Al1 As2 Ga2 P1 (space group #44), (010) surface plane, 4.0 Å film
functional: HSE06@PBE
computed band gap: 2.50 eV

InGa3S4 (space group P3m1), Zn substituting for Ga (site 1 of 3), 1 in 12
functional: r2SCAN0
remark: doubtful
computed widest gap near the Fermi level: 1.663 eV
net spin moment of the cell: 0.500 μB
largest spin moment on one atom: 0.095 μB

ordered Ga0.8Al0.2As (space group #160), neutral vacancy on the Ga sublattice (V_Ga) (site 4 of 4), 40-atom cell, from the pure elements
functional: SevenNet-l3i5 (machine-learned potential)
formation energy: 2.14 eV

corundum-type Rh2O3, (0001) surface plane, 9.2 Å film
functional: HSE06@PBE
ionization energy: 6.00 eV

ordered Zr0.5Ti0.5N (space group #187), (11-20) surface plane, 7.6 Å film
functional: DFT (PBEsol)
mean distance to the nearest neighbour: 2.066 Å
distance between the film's outermost nuclei: 6.192 Å
shortest distance between two atoms: 1.963 Å

C1 Ge2 Si5 (space group #82), Mg-on-Si substitution (Mg_Si) (next to 4 Si), 1 in 20
functional: DFT (PBE)
remark: doubtful: the moment doesn't fit the electron count, so bands are partly filled on this k-mesh
net spin moment of the cell: 0.664 μB
largest spin moment on one atom: 0.030 μB

ordered Ge0.25Si0.75 (space group #156), Sb-on-Si substitution (Sb_Si) (site 8 of 9), 1 in 27
functional: DFT (PBE)
remark: doubtful: it includes the strain energy of another functional's geometry
substitution energy: 1.01 eV

Mg2 S3 Se1 Zn2 (space group #156)
functional: DFT (PBEsol)
lattice constant a: 3.939 Å
lattice constant c: 12.90 Å
density: 3.396 g/cm³
mean distance to the nearest neighbour: 2.376 Å
shortest distance between two atoms: 2.324 Å

CoCu (space group P-6m2), (11-20) surface, 7.4 Å film
functional: DFT (PBEsol)
density of states within about 0.2 eV of the Fermi level: 1.148 states/eV per atom
spin polarisation near the Fermi level: -66.83 %
largest spin moment on one atom: 1.823 μB

Nb1 O4 Ti1 (space group #119)
functional: DFT (PBE)
lattice constant a: 3.924 Å
lattice constant c: 9.799 Å
density: 4.507 g/cm³
mean distance to the nearest neighbour: 2.006 Å
shortest distance between two atoms: 2.004 Å

zinc-blende GaN, (110) surface plane, 9.5 Å film
functional: DFT (LDA)
computed smallest direct gap: 1.741 eV
observed: bulk GaN (cubic, F-43m): band gap 3.23 eV (300 K)

ordered Sn0.5Si0.5O2 (space group #65), (010) surface plane, 9.7 Å film
functional: SevenNet-l3i5 (machine-learned potential)
surface energy: 1.22 J/m2

PdNiBi2 (space group P-3m1)
functional: DFT (PBE)
density of states within about 0.2 eV of the Fermi level: 0.603 states/eV per atom
mean Fermi velocity: 6.416 10⁵ m/s
shear modulus (Hill average): 29.38 GPa
Young's modulus (Hill average): 79.55 GPa
elastic constant C11: 122.5 GPa
elastic constant C12: 71.01 GPa

GeS2-II, (110) surface plane, 5.9 Å film
functional: PBEsol+D3(BJ)
computed band gap: 1.90 eV
observed: bulk GeS2 (amorphous): optical gap 3.15 eV

Mo1 N2 Zr1 (space group #187), (11-20) surface plane, 5.9 Å film
functional: DFT (PBEsol)
mean distance to the nearest neighbour: 2.078 Å
distance between the film's outermost nuclei: 4.586 Å
shortest distance between two atoms: 1.988 Å

Nb1 O2 (space group #12), (100) surface plane, 18.5 Å film
functional: DFT (LDA)
remark: doubtful: it includes the strain energy of another functional's geometry
surface energy: 1.71 J/m2

zinc-blende ZnSe, (110) surface plane, 6.1 Å film
functional: DFT (PBE)
surface energy: 0.35 J/m2
observed: surface energy 0.6 J/m² ((110) face, fracture energy, fracture experiments)

hexagonal-diamond Ge (space group #194), (0001) surface plane, 10.1 Å film, hydrogen-capped
functional: rSCAN
remark: doubtful: it includes the strain energy of another functional's geometry
surface energy relative to the bulk and H2 molecules: 0.257 J/m²

Al1 As2 In2 Sb1 (space group #44)
functional: DFT (PBE)
remark: doubtful: the gap is so narrow that the bands may be crossed or inverted
computed smallest direct gap: 0.098 eV

CsOs2O6 (space group I41/amd), N substituting for O, 1 in 24
functional: DFT (r2SCAN)
substitution energy: 2.22 eV

Co2FeSi (space group Fm-3m), (110) surface, 5.9 Å film
functional: DFT (PBEsol)
surface energy: 2.25 J/m2

Hg2 Te3 Zn1 (space group #5)
functional: DFT (PBEsol)
remark: doubtful: the gap is so narrow that the bands may be inverted
mean electron effective mass: 0.22 m_e

Al1 B2 N3 (space group #119), Ge-on-Al substitution (Ge_Al), 1 in 5
functional: MACE-MPA-0 (machine-learned potential)
substitution energy: 3.45 eV

Br1 Cl2 Na3 (space group #187)
functional: PBEsol+D3
mean electron effective mass: 0.37 m_e